Simulation summary

reaction Al(C2H5)3* → Al(C2H5)2* + C2H5* on Al-terminated γ-TiAl(110) precovered with 8.8 CH3 per nm², in-plane cell area 1.37 nm²
functional: RPBE//rev-vdW-DF2
remark: the surface itself rearranges; the layer has a lower arrangement that the search missed; the search may have missed a lower arrangement of the layer; may include a further rebuilding of the surface; the layer is metastable; the reactant is unbound in this method, so this means little
activation barrier from the adsorbed reactant: 2.68 eV

MoOCl4* dissociation to MoOCl3* + Cl* over Si-precovered, Si-terminated Mo3Si(110) (8.9 adatoms/nm²), in-plane cell area 1.35 nm²
functional: r2SCAN+rVV10//rev-vdW-DF2
remark: the same calculation in rev-vdW-DF2 missed its lab check on clean surfaces' barriers; no saddle, as the path falls straight to the products; the top lies below the separated reactants or products
energy of the proposed path's top relative to the gas-phase reactant: -2.86 eV